DFT results

MACE-MPA-0 (machine-learned potential) predicts that PbCd2S3 (Imm2) (+3% uniaxial strain along [001]) has an elastic strain energy of 1.187 meV/atom and a uniaxial stress (tension positive) of 0.472 GPa.